Calculated properties

transition-state theory on RPBE//r²SCAN+rVV10 gives the etch step (*Ge)3GeH + MeOH(g) → (*Ge)3Ge(OCH3) + H2(g) (MeOH replacing H) on Ge(111):H (1 H per top Ge) (simulation cell of 1.25 nm²) (remark: r2SCAN+rVV10 missed its lab check on barriers) a log₁₀ of the barrier-crossing rate (s⁻¹ per free site) from the gas phase at 25 °C and 1 Torr of -29.3, a log₁₀ of the barrier-crossing rate (s⁻¹ per free site) from the gas phase at 250 °C and 1 Torr of -15.9 and a log₁₀ of the barrier-crossing rate (s⁻¹ per free site) from the gas phase at 600 °C and 1 Torr of -8.6.
r2SCAN gives Mg at the Σ7 (321)[-111] symmetric tilt grain boundary in fcc Ir (substituting for Ir, 1.21 solute atoms per nm²) a closest Mg-Ir approach of 2.68 Å, a net atomic charge of the Mg solute from Bader analysis of 1.65 e and a solute-induced expansion normal to the boundary (relative to the clean boundary) of 0.02 Å.